{"compound": "ordered Ge0.25Si0.75C", "space_group": "P3m1", "system": "substitutional N impurity at the C site (site 1 of 4), substituted fraction x = 1/16", "method": "PET-OMat-S (machine-learned potential)", "energy of substitution [eV]": -0.88}
{"compound": "defect chalcopyrite cadmium thioaluminate", "system": "neutral missing S atom, pure-element reservoirs, 35-atom supercell", "method": "DFT (PBEsol)", "defect formation enthalpy ΔHf [eV]": 3.21}
{"compound": "ordered Ba0.5Sr0.5NbO3", "space_group": "I4/mmm", "system": "substitutional H impurity at the O site, substituted fraction x = 1/18", "method": "DFT (PBEsol)", "unit cell dimension a [Å]": 5.736, "lattice constant c [Å]": 8.077, "average of the 2 shortest interatomic distances from the doping site [Å]": 2.024, "relative change in volume per atom [%]": -0.078}
{"compound": "BaCuSbF", "space_group": "P4/nmm", "method": "DFT (PBE)", "unit cell dimension a [Å]": 4.500, "lattice constant c [Å]": 9.199, "ρ [g/cc]": 6.090, "average distance from each atom to its closest neighbor [Å]": 2.656, "min. internuclear distance [Å]": 2.624}
{"compound": "MgCd3O4", "space_group": "Cmc21", "method": "HSE06@PBE", "calculated band-gap energy [eV]": 1.75}
{"compound": "LiSbSn2O6", "space_group": "R3", "system": "neutral Sn vacancy (site 2 of 2), 30-atom cell", "method": "DFT (PBE)", "mean outward displacement of first-shell atoms from the defect site [Å]": 0.305, "largest atomic shift in the host crystal [Å]": 0.904}
{"compound": "ordered ScAl0.5Ga0.5O3", "space_group": "R3", "method": "DFT (PBEsol)", "remark": "doubtful", "directional harmonic mean hole mass ⟨1/mh*⟩⁻¹ [m0]": 1.062}
{"compound": "SnSSe", "space_group": "P2_1/m", "system": "2D sheet, 3-layer stack", "method": "PBE+D3(BJ)", "valence band maximum below the vacuum level [eV]": 5.99}
{"compound": "ordered Sn0.5Ge0.25Si0.25", "space_group": "R3m", "system": "neutral Si antisite on the Ge site, pure-element reservoirs, 28-atom supercell", "method": "DFT (r2SCAN)", "remark": "doubtful: it includes the strain energy of another functional's geometry", "defect formation enthalpy ΔHf [eV]": 0.28}
{"compound": "KIn2Ga", "space_group": "F-43m", "method": "DFT (PBEsol)", "remark": "doubtful: the cell and its end members may not have kept one structure", "mixing energy relative to KIn3 and KGa3 in the Fm-3m structure [meV atom⁻¹]": -5.797}
{"compound": "NbSSe", "space_group": "R3m", "system": "P substituting for S, 14.3% P", "method": "PBE+D3(BJ)", "mean density of states in a window of roughly ±0.4 eV centred on EF [states/eV per atom]": 0.502}
{"compound": "rutile germania", "system": "(100)-oriented surface, film 6.7 angstroms in thickness", "method": "hybrid DFT (HSE06)", "valence band maximum below the vacuum level [eV]": 9.69}
{"compound": "ordered Zn0.5Cd0.5O", "space_group": "P4/mmm", "method": "MACE-MPA-0 (machine-learned potential)", "G_VRH [GPa]": 52.59, "aggregate Young's modulus Y (VRH) [GPa]": 140.9, "mixing energy relative to CdO and ZnO in the Fm-3m structure [meV atom⁻¹]": 99.75, "polycrystalline Poisson's ratio ν (Hill average)": 0.339, "polycrystalline longitudinal sound velocity [km s⁻¹]": 5.473, "S-wave velocity of the polycrystalline material [km s⁻¹]": 2.698}
{"compound": "ordered EuHg0.5Cd0.5", "space_group": "I4/mmm", "method": "SCAN", "magnetic moment per atom [μ_B/atom]": 3.58}
{"compound": "A-type scandia", "system": "(0001)-oriented surface, film 11.1 angstroms in thickness", "method": "DFT (r2SCAN)", "electron affinity [eV]": 2.94}
{"compound": "Y2HfZrO7", "space_group": "Imma", "method": "DFT (PBE)", "average electron effective mass [m0]": 0.70}
{"compound": "scheelite-type silver perrhenate", "system": "(001)-oriented surface, film 5.7 angstroms in thickness", "method": "DFT (PBEsol)", "surface energy per unit area [J/m²]": 0.20}
{"compound": "MoFe2Al", "space_group": "I4/mmm", "system": "neutral Al-on-Mo antisite, 32-atom cell, from the pure elements", "method": "DFT (PBEsol)", "defect formation enthalpy ΔHf [eV]": -1.13}
{"compound": "PtPdSi", "space_group": "C2/m", "system": "Zn substituting for Pd, 1 in 8", "method": "DFT (PBE)", "mean density of states in a window of roughly ±0.4 eV centred on EF [states/eV per atom]": 0.445}
{"compound": "InGaAsP", "space_group": "I212121", "method": "hybrid DFT (HSE06)", "remark": "doubtful: it includes the strain energy of another functional's geometry", "mixing energy relative to InGaAs2 and InGaP2 in the P-4m2 structure [meV atom⁻¹]": 3.249}
{"compound": "hafnia (HfO2)", "space_group": "Pbca", "system": "(001)-oriented surface, film 10.1 angstroms in thickness", "experimental value": "HfO2 (phase not stated): electron affinity = 2.7 eV", "method": "DFT (PBEsol)", "electron affinity [eV]": 3.65}
{"compound": "Ta2V3CN4", "space_group": "I4/mmm", "system": "(110)-oriented surface, film 6.3 angstroms in thickness", "method": "DFT (PBEsol)", "average distance from each atom to its closest neighbor [Å]": 2.008, "geometric slab thickness excluding atomic radii [Å]": 4.581, "min. internuclear distance [Å]": 1.907}
{"compound": "ScSnSe2I", "space_group": "I-4m2", "method": "GLLB-SC", "calculated band-gap energy [eV]": 1.32}
{"compound": "Bi2ScFeO6", "space_group": "R3", "method": "WC", "calculated band-gap energy [eV]": 0.99}
{"compound": "ordered HfSe0.5Te1.5", "space_group": "P3m1", "system": "substitutional P impurity at the Se site, substituted fraction x = 1/4", "method": "PBE+D3(BJ)", "unit cell dimension a [Å]": 3.830, "lattice constant c [Å]": 13.30, "average of the 3 shortest interatomic distances from the doping site [Å]": 2.565, "relative change in volume per atom [%]": 1.121}
{"compound": "ordered Mg0.5Zn0.5Al2O4", "space_group": "F-43m", "method": "RPBE", "enthalpy of formation [eV/atom]": -2.62}
{"compound": "WMoGe2Si2", "space_group": "Amm2", "method": "MACE-MPA-0 (machine-learned potential)", "compression modulus [GPa]": 206}
{"compound": "InGaAl2O6", "space_group": "Cm", "system": "Cl substituting for O (next to 2 Al, 1 Ga and 1 In), 1 in 18", "method": "DFT (PBEsol)", "unit cell dimension a [Å]": 12.61, "length of lattice vector b [Å]": 3.096, "lattice constant c [Å]": 6.043, "average of the 4 shortest interatomic distances from the doping site [Å]": 2.479, "relative change in volume per atom [%]": 6.165}
{"compound": "TiSnS4", "space_group": "Imma", "method": "PET-MAD-S 1.6 (machine-learned potential)", "compression modulus [GPa]": 46}
{"compound": "LaAsO3", "space_group": "P2_1/m", "system": "(001)-oriented surface, film 12.1 angstroms in thickness", "method": "BLYP", "electron affinity [eV]": 1.94}
{"compound": "SrPd2As2", "space_group": "I4/mmm", "system": "(100)-oriented surface, film 6.5 angstroms in thickness", "method": "DFT (r2SCAN)", "average distance from each atom to its closest neighbor [Å]": 2.624, "geometric slab thickness excluding atomic radii [Å]": 4.695, "min. internuclear distance [Å]": 2.453}
{"compound": "TaMoN2", "system": "film, in (10-10) orientation,, thickness t ≈ 8 Å", "method": "DFT (PBE)", "mean density of states in a window of roughly ±0.2 eV centred on EF [states/eV per atom]": 0.454}